First-principles data

Compound & Symmetry & Theory & Result \\
\hline
Y6Zn23C & Fm-3m & DFT (r2SCAN) & Fermi-level DOS projected onto Y 4d orbitals (per eV per Y atom) 0.74; Fermi-level DOS projected onto Zn 3d orbitals (per eV per Zn atom) 0.009; Fermi-level DOS projected onto C 2p orbitals (per eV per C atom) 0.10 \\
Sc3SbPO & P2_1/m, monoclinic & DFT (r2SCAN) & principal component of the electric field gradient at the oxygen site 0.53 ×10²¹ V/m²; O-site field-gradient asymmetry parameter 0.75; O quadrupolar coupling constant CQ (absolute value) 0.325 MHz; highest ν_NQR(O) 0.090 MHz \\
NiMn(PO4)2 & P2_1/m, monoclinic & r2SCAN+U & first-order pressure coefficient of the electronic gap 35.2 meV/GPa; calculated volume deformation potential of the band gap aV -2.91 eV; calculated V(∂Eg^dir/∂V) -1.30 eV; d(log moment)/d(log volume) 0.31; K 82.6 GPa \\
Sr8Ga2O & C2/m, monoclinic & r2SCAN+rVV10 & saturation magnetisation μ_0M_s 0.004 T; spin polarization at the Fermi level -2 % \\
Y2Co5Cu5 & Pmmm, orthorhombic & DFT (r2SCAN) & maximum sphere-projected spin moment 1.77 μ_B \\
Ca3MgNp2N6 & C2/m, monoclinic & DFT (r2SCAN) & hole effective mass along b 1.7 m₀; effective mass of holes in the c direction 13 m₀ \\
C6H2Br2Cl3NO & P21/c & r2SCAN+rVV10 & average Bader volume of C 8.9 Å³; average Bader volume of H 4.2 Å³; average Bader volume of O 16.9 Å³; average Bader volume of N 13.4 Å³; average Bader volume of Br 37.0 Å³; average Bader volume of Cl 28.2 Å³ \\
Hf2Fe3Ge & R-3m, rhombohedral & DFT (r2SCAN) & stiffness matrix element C11 325 GPa; stiffness matrix element C12 88.2 GPa; stiffness matrix element C13 73.3 GPa; stiffness matrix element C33 298 GPa; stiffness matrix element C44 79.6 GPa; stiffness matrix element C14 2.5 GPa \\